Simulation summary

crystal; space group; case; theory; remark; result; expt.
interstitial F in amorphous In-Ga-Zn oxide (In:Ga:Zn = 3:2:1); -; at a site where it rests at charge -1 as a fluoride ion, with F bonded to In at 2.05 Å, Zn at 2.12 Å, Fermi level at the conduction band minimum, against ½F2; HISS; "a learned potential made the glass; not checked against measurements; one site in one model"; ΔE_f (charge -1) -3.31 eV; -
RuAl; Pm-3m, #221; Ag replacing Ru; optB86b-vdW on r²SCAN geometries; not checked against measurements; E_sol(Ag), μ_Ag = E_bulk(Ag), μ_Ru = E_bulk(Ru) 0.51 eV; -
hcp Ru (20-21)[1-210] symmetrical tilt grain boundary containing Ti; -; dopant on Ru site, 1.39 dopant atoms/nm²; PBEsol + Landauer transport; "the same calculation in r2SCAN missed its lab check on pure metals' clean boundaries; may not be converged"; "solute-induced increase in specific grain boundary resistance 0.092 fΩ m²; area-specific resistance 0.564 fΩ m²; R̄ 45.7 %; Landauer conductance per unit area 0.8110 ×10¹⁵ S/m²"; -
Al5Mo; R-3c, #167; Mo on the Al site, Wyckoff mult. 18, site symm. .2; PBEsol + dilute-defect thermodynamics with r²SCAN vibrations; not checked against measurements; "log₁₀ of the thermal-equilibrium defect concentration per lattice site at 400 °C at exact stoichiometry -14.9; log10 of the equilibrium defect site fraction (per lattice site) at 400 °C, 0.2 at.% Al excess -19.2; log10 of the equilibrium defect site fraction (per lattice site) at 400 °C, 0.2 at.% Mo excess -2.9"; -
Pca2₁ ZrO2 with 12.5% In on cation sites, compensated by vacancies on 3.12% of O sites; -; stress-free, one Zr28In4O62 SQS, homogeneous ferroelectric reversal along the tetragonal-mediated path; r²SCAN+rVV10; -; "transition-state cell volume normalized per cation site 34.16 Å³; calculated band gap (at the transition state) 4.17 eV"; -
otherwise clean Si(001)-2×1, strained by +1.5% in its plane; -; reaction Cl* + H* → HCl(g) (recombinative desorption) at the two atoms of one dimer (Si-Cl and Si-H), 2.44 nm² cell; r²SCAN+rVV10; -; zero-point energy correction to the reaction energy to the separated products -0.08 eV; -
the aqueous cleavage of the In-O bond of In(OH)2(H2O)-OIn(OH)2(H2O) (a cluster model of In2O3) by HF; -; 3 further explicit waters, etchant at 1 mol/L, an alternative to the lowest path found, a path on which the metal first binds the new group; PBE0-D3(BJ)/SMD//B3LYP-D4; "this method missed its lab check; the metal has fewer neighbors than in many solids, so may react far more easily than its film; the metal may hold too few waters; ωB97M-V's barriers on metals are below measured ones; forms with a further bridge, which can be much lower, were left out"; overall free-energy barrier ΔG‡ (25 °C, largest climb from the reactants or any earlier minimum) 49.8 kJ/mol; -
gaseous GaH3(PMe3); -; name: trihydrido(trimethylphosphine)gallium; binary-encounter-Bethe (BEB) theory on Hartree-Fock orbitals with an ωB97M-V threshold; not checked against measurements; "peak electron-impact TICS 16.6 Å²; electron ionization (EI) cross-section peak energy 69 eV"; -
gaseous LaCl2(OMe); -; name: dichloro(methoxo)lanthanum; binary-encounter-Bethe (BEB) theory on Hartree-Fock orbitals with an ωB97M-V threshold; "not checked against measurements; Hartree-Fock's electronic state may differ from DFT's"; "peak electron-impact TICS 15.6 Å²; electron ionization (EI) cross-section peak energy 74 eV"; -
MoO(OH)Cl2* → MoO2Cl2* + H* on the Si-terminated Mo3Si(110) surface; -; -; RPBE//rev-vdW-DF2; this method puts whole depositions too far uphill; reaction energy for separately adsorbed reactants and products 0.32 eV; -
bare Ir(111); -; "C atom (bonded to 3 H and C; one of 4 alike) of intact adsorbed Si(OEt)4, coverage 0.98 per nm²"; RPBE ΔSCF on r²SCAN+rVV10 geometries; not checked against measurements; core-level C 1s binding-energy shift (relative to C bonded to 3 H and C in gaseous Si(OEt)4, after adding the adsorbate-free surface's work function) -0.44 eV; -
MgCu4In; F-43m, #216; -; r²SCAN + Boltzmann transport; this method missed its lab check; "electron-phonon resistivity ρ_e-ph at T = 295 K 8.82 uOhm cm; electron-phonon resistivity ρ_e-ph at T = 373 K 11.3 uOhm cm; electron-phonon resistivity ρ_e-ph at T = 673 K 20.3 uOhm cm"; -
CH3CHNCH3 adsorbed on the Al/Ir-terminated IrAl(110) surface; -; -; rev-vdW-DF2; this method missed its lab check on binding energies; "harmonic free energy of adsorption at 10 Pa and 200 °C -0.02 eV; harmonic free energy of adsorption at 10 Pa and 300 °C 0.28 eV; harmonic free energy of adsorption at 10 Pa and 400 °C 0.57 eV"; -
a-InGaZnO4; -; O atom (neighbours Ga at 1.81 Å (which has 4 O), In at 2.06 Å (6 O), In at 2.10 Å (5 O)), defect-free quenched configuration #8, spectral broadening 1 eV, measured ZnO peak used as the energy calibration standard; r²SCAN with a full core hole; "not checked against measurements; a learned potential made the glass"; "O K-edge σ_abs at peak 1 of 3 0.80 Mb; X-ray absorption cross-section σ at the 2nd of 3 O K-edge peaks 0.86 Mb; O K-edge XAS peak height (absolute cross section, 3rd of 3 peaks) 0.77 Mb"; -
In3AlAs4; P-43m, #215; Na replacing In, ordered alloy, at the chemical-potential limit that minimizes the defect formation energy, μ_Na = -0.9 eV and μ_In = -0.6 eV referenced to the elements; r²SCAN+rVV10 with HSE06 band edges; not checked against measurements; "E_f(q = +2, E_F = E_VBM) 2.75 eV; E_f(q = 0, E_F = E_VBM) 2.58 eV; E_f(q = -1, E_F = E_VBM) 2.75 eV; E_f(q = -2, E_F = E_VBM) 3.32 eV; E_form (E_F at midgap) 2.23 eV"; -
hydroxylated α-Al2O3(0001), with 15.3 bridging OH per nm², after adsorbing 0.7 HCl per nm²; -; reaction HCl(g) → HCl(surface, split or whole), 1.37 nm² cell; (RPA+rSE)@PBEsol//r²SCAN+rVV10; not checked against measurements; cumulative average reaction energy up to this coverage, starting from zero -0.82 eV; -
gas-phase dissociation thd → (CH3)3CCCHC(O)C(CH3)3 + O; -; parent molecule: the neutral radical of the 2,2,6,6-tetramethyl-3,5-heptanedionato ligand; PBE0-D3(BJ)//ωB97X-D3(BJ); not checked against measurements; bond dissociation energy D_0 5.31 eV; -
the gas-phase ion-pair formation e⁻ + SbClBr2 → SbBr2⁺ + Cl⁻ + e⁻; -; -; ωB97M-V//ωB97X-D3(BJ); not checked against measurements; thermochemical threshold at 0 K 7.83 eV; -
polar orthorhombic (Pca21) Hf0.5Zr0.5O2 with N on 6.25% of the anion sites and compensating vacancies on 3.12% of the O sites; -; at zero stress, one Hf16Zr16O58N4 SQS realization, spatially uniform switching, roles of polar and spacer layers exchanged; PBEsol; not checked against measurements; "activation barrier for ferroelectric switching 46.4 meV per formula unit; ΔE(reversed − initial), same dopant site occupancy 39.8 meV per formula unit; spontaneous polarization P_s (half the switched charge along c) 46.5 μC/cm²"; -
ZrCo6Ge6; P6/mmm, #191; -; r2SCAN; -; "lattice parameter along the a axis 5.020 Å; unit-cell edge length c 7.683 Å"; a = 5.061, c = 7.808 Å (single crystal, X-ray diffraction)
Cl-doped stepped Rh(211) (one dopant atom on the Rh site 4.5 Å below the surface); -; -; rev-vdW-DF2; -; "h_Cl above the clean-surface top atomic plane -4.06 Å; Δr(Cl) relative to the lattice site 0.51 Å; Cl–Rh NN distance 2.36 Å; Cl Bader charge -0.34 e; largest shift in a host atom's position 0.09 Å"; -
amorphous SiO2 with 4.1 OH per nm²; -; "bis(cyclopentadienyl)cobalt adsorbed on a full inhibitor layer of bis(dimethylamino)dimethylsilane (bound by SiMe2(NMe2)2 + H* → SiC4H12N* + C2H7N; 2.1 per nm²), 1.45 nm² cell"; optB88-vdW//r²SCAN+rVV10; "not checked against measurements; one patch of a glass that a learned potential made; the slab has a lower form"; adsorption energy for molecular (undissociated) adsorption, negative if favourable -0.97 eV; -
gaseous CHI; -; name: iodomethylene; ωB97M-V//ωB97X-D3(BJ); not checked against measurements; anion vertical electron detachment energy (VEDE) 1.87 eV; -
3C-SiC; F-43m; O on C's site next to a vacancy of Si, 3C polytype, charge 0, spin 1, about C3v symmetry, nucleus: Si with 4 C at 1.83 to 1.91 Å, 1.83 Å from the atom with the most spin, mean of 6 alike; PBEsol on HSE06 geometries; the isotropic part lacks core polarization; "A_iso(²⁹Si) 7.89 MHz; b(²⁹Si) (A∥ = a + 2b) -0.47 MHz"; -
baddeleyite (ZrO2); -; C replacing O adjacent to H in an interstitial position, charge 0, spin 1/2, on the O site with 3 Zr at a mean 2.09 Å, about C1 symmetry, nucleus: Zr with 6 O at 2.10 to 2.24 Å, 1 C at 2.21 Å and 1 H at 2.25 Å, 2.21 Å from the atom with the most spin; PBEsol on HSE06 geometries; this charge is never the stable one; net spin within the atom's Voronoi cell 0.017 electrons; -
Al2Ti; Cmmm, #65; Ti on the Al site, Al(2b) site, setting with a < b; r²SCAN + dilute-defect thermodynamics; "not checked against measurements; it's magnetic in only some functionals"; E_f,eff (low T, stoichiometric composition) 1.15 eV; -
pristine copper (111) substrate; -; F atom (bonded to 3 Cu of the surface) of reacted ClF (split into F (on Cu) and Cl (on Cu)), surface concentration Γ = 1.14 nm⁻²; PBEsol ΔSCF on r²SCAN+rVV10 geometries; "not checked against measurements; other products may be lower"; F 1s CLS vs. Cl-bonded F in gas-phase ClF (WF of the adsorbate-free surface added) -6.40 eV; -
H2S adsorbed on bare θ-TaN(0001), ending in Ta; -; 1.12 intact molecules per nm²; r²SCAN+rVV10; "the surface is metastable, as it has a lower form; at best metastable, as a reacted form is lower in r2SCAN+rVV10"; "adsorption-induced deformation energy of the surface 0.06 eV; E(adsorbate in adsorbed geometry) − E(relaxed free adsorbate) 0.02 eV; interaction term of the adsorption energy, with adsorbate and surface in their deformed geometries -1.90 eV; ΔE_c,nl on adsorption (nonlocal dispersion term) -0.24 eV; adsorption ΔZPE 0.11 eV; highest harmonic vibrational frequency of the adsorbate 2422 cm-1"; -
Ti4P3; I-43d; r2SCAN structure; PBEsol + Boltzmann transport with a constant mean free path; the same calculation in r2SCAN missed its lab check; "single-band carrier concentration at 295 K from the absolute value of the mean R_H 1.83 ×10²² cm⁻³; Hall mobility per nm of mean free path at 295 K 2.08 cm2/V·s"; -
ZrO2, tetragonal, S.G. P42/nmc, 37.5% of cation sites occupied by Ce; -; zero pressure, one Zr20Ce12O64 SQS; PBEsol; -; "min(a_pc, b_pc, c_pc) 5.197 Å; b_pc (a_pc ≤ b_pc ≤ c_pc) 5.201 Å; maximum pseudocubic lattice parameter 5.255 Å"; -
amorphous indium gallium zinc oxide with an atomic ratio of In:Ga:Zn = 2:1:2; -; "Zn atom (bonded to 4 O; 2.05 Å from the defect) at an O vacancy (charge +2; the missing O was bonded to 2 In, 1 Ga and 1 Zn; nearest metals Zn at 2.0 Å, Ga at 2.4 Å, In at 2.4 Å, In at 2.4 Å and Zn at 3.2 Å)"; r2SCAN; "not checked against measurements; a learned potential made the glass; includes a lasting rearrangement of the glass; without the cell's charged background, about 0.2 eV higher per unit of positive charge; with the core hole its sign may differ"; "initial-state Zn 1s binding energy relative to the average for zinc in the defect-free film 0.81 eV; defect-induced initial-state shift in the Zn 1s binding energy of the same atom 0.40 eV"; -
electron-induced heterolytic cleavage SbF2Cl → SbF2⁺ + Cl⁻ in the gas phase; -; -; ωB97M-V//ωB97X-D3(BJ); not checked against measurements; thermochemical threshold at 0 K 8.67 eV; -